Crystal & Symmetry & Theory & Result \\
\hline
Li$_2$ZrTeO$_6$ & R3 & r2SCAN, for one domain at 0 K & abs(d$_{33}$) 0.6 pC/N \\
HoCuS$_2$ & Pnma & a symmetry test for piezoelectricity & abs(d$_{33}$) 0.0 pC/N; max. k_t² 0.0 %; maximum longitudinal piezoelectric coefficient d$_{33}$ 0.0 pC/N; maximum longitudinal piezoelectric stress coefficient 0.00 C m⁻²; maximum effective transverse piezoelectric coefficient e$_{31}$,f 0.00 C m⁻²; g$_{33}$,max 0 mV m/N \\
Li2CaGeO4 & I-42m & PBEsol, for one domain at 0 K & abs(d$_{33}$) 0.0 pC/N \\
Ca7Mg5Te4O24 & R3 & r2SCAN, for one domain at 0 K & abs(d$_{33}$) 20.4 pC/N \\
Ca$_{13}$Mg$_8$Te$_7$O$_{42}$ & R3 & r2SCAN, for one domain at 0 K & abs(d$_{33}$) 30.6 pC/N \\
Li5H4F & R3m & r2SCAN, for one domain at 0 K & abs(d$_{33}$) 28.4 pC/N \\
NaTaO3 & R3c & r2SCAN, for one domain at 0 K & abs(d$_{33}$) 24.9 pC/N \\
lithium fluoride (LiF) & R3m & r2SCAN, for one domain at 0 K & abs(d$_{33}$) 19.2 pC/N \\
NaLi3I4 & P3m1 & r2SCAN+rVV10, for one domain at 0 K & abs(d$_{33}$) 10.0 pC/N \\
BiMoSbO6 & Pca21 & r2SCAN, for one domain at 0 K & abs(d$_{33}$) 59.9 pC/N \\
rhombohedral rubidium germanium iodide & R3m & r2SCAN+rVV10, for one domain at 0 K & abs(d$_{33}$) 84.6 pC/N \\
sodium tellurite (Na$_2$TeO$_3$) & Cc & r2SCAN, for one domain at 0 K & abs(d$_{33}$) 15.2 pC/N \\
Ba$_3$WO$_5$Cl$_2$ & Imm2 & r2SCAN+rVV10, for one domain at 0 K & abs(d$_{33}$) 28.9 pC/N \\
molybdenum trioxide (MoO$_3$) & P31c & r2SCAN, for one domain at 0 K & abs(d$_{33}$) 56.2 pC/N \\
lithium metagermanate (Li$_2$GeO$_3$) & Cmc2$_1$ & r2SCAN, for one domain at 0 K & abs(d$_{33}$) 11.0 pC/N \\
calcium silicon nitride (CaSiN$_2$) & I$\bar{4}$2d & PBEsol, for one domain at 0 K & abs(d$_{33}$) 0.0 pC/N \\
rhombohedral CsGeBr3 & R3m & r2SCAN+rVV10, for one domain at 0 K & abs(d$_{33}$) 29.9 pC/N \\
rhombohedral barium titanate & - & PBEsol, for one domain at 0 K & abs(d$_{33}$) 14.6 pC/N \\
Sm3CuGeS7 & P63 & r2SCAN, for one domain at 0 K & abs(d$_{33}$) 27.9 pC/N \\
NaLi$_4$I$_5$ & Cmc2$_1$ & r2SCAN+rVV10, for one domain at 0 K & abs(d$_{33}$) 32.5 pC/N \\
KMgBO$_3$ & P2$_1$3 & r2SCAN, for one domain at 0 K & abs(d$_{33}$) 0.0 pC/N \\
BaHSBr & P63mc & r2SCAN+rVV10, for one domain at 0 K & abs(d$_{33}$) 4.9 pC/N \\
NaDyTi$_2$O$_6$ & R3 & r2SCAN, for one domain at 0 K & abs(d$_{33}$) 23.2 pC/N \\
Mg$_2$TaN$_3$ & Cmc2$_1$ & r2SCAN, for one domain at 0 K & abs(d$_{33}$) 24.4 pC/N \\
LiDyTi2O6 & Pmn21 & r2SCAN, for one domain at 0 K & abs(d$_{33}$) 4.6 pC/N \\
MgZrO3 & R3c & r2SCAN, for one domain at 0 K & abs(d$_{33}$) 1.4 pC/N \\
rubidium hydride (RbH) & P6$_3$/mmc & a symmetry test for piezoelectricity & abs(d$_{33}$) 0.0 pC/N; max. k_t² 0.0 %; maximum longitudinal piezoelectric coefficient d$_{33}$ 0.0 pC/N; maximum longitudinal piezoelectric stress coefficient 0.00 C m⁻²; maximum effective transverse piezoelectric coefficient e$_{31}$,f 0.00 C m⁻²; g$_{33}$,max 0 mV m/N \\
SrGeP2Se6 & P21 & r2SCAN+rVV10, for one domain at 0 K & abs(d$_{33}$) 0.0 pC/N \\
CaMg$_2$GaN$_3$ & R3m & r2SCAN, for one domain at 0 K & abs(d$_{33}$) 5.9 pC/N \\
Cs2NbSCl5 & I4mm & r2SCAN+rVV10, for one domain at 0 K & abs(d$_{33}$) 0.4 pC/N \\
Na$_4$Al$_3$Ge$_3$O$_{12}$Cl & P$\bar{4}$3n & r2SCAN, for one domain at 0 K & abs(d$_{33}$) 0.0 pC/N \\
hexagonal HoGaO$_3$ & P6$_3$cm & r2SCAN, for one domain at 0 K & abs(d$_{33}$) 0.3 pC/N \\